With HSE06@PBE, we obtain for the (100) surface plane of θ-Al2O3 (17.3-Å-thick slab) a calculated smallest direct gap of 6.336 eV. As measured, bulk Al2O3 (α, R-3c) has a band gap of 8.7 eV (single crystal). With DFT-PBE, we obtain for a nanosheet of Sn4SO3 (remark: doubtful: it includes the strain energy of another functional's geometry) an energy of formation of -0.93 eV per atom. Calculations on Bi_Se^{0} (next to 3 Bi) in a sheet of BiSbSe3 (+1.5% in-plane biaxial strain, 35-atom supercell) with DFT-PBEsol (remark: doubtful) yield a net spin moment of the cell of 0.314 μB and a largest spin moment on one atom of 0.024 μB. Calculations on the (100) surface of Hg2MgSeTe2 (I-4m2) (6.9 Å film) with rSCAN yield an electron affinity of 4.43 eV. With DFT-r2SCAN, we obtain for Te_As in cubic BAs (dopant: Te, 12.5%) a lattice constant a of 4.849 Å, a mean distance from the doped site to its 4 nearest neighbours of 2.221 Å and a change in volume per atom of 3.940 %. With r2SCAN+SOC, we obtain for W2TiCN2 (P-6m2, hexagonal) a density of states within about 0.4 eV of the Fermi level of 0.225 states/eV per atom. With DFT-PBE, we obtain for the (10-10) surface plane of Al6SbAs5 (P31m, trigonal) (6.1-Å-thick slab) an ionization potential of 5.11 eV. With DFT-PBEsol, we obtain for Va_Pd^{0} in PdFe (P6_3/mmc, hexagonal) (calculated in a cell of 36 atoms) a density of states within about 0.4 eV of the Fermi level of 0.995 states/eV per atom, a spin polarisation near the Fermi level of -62.66 %, a net spin moment of the cell of 56.95 μB and a largest spin moment on one atom of 2.882 μB.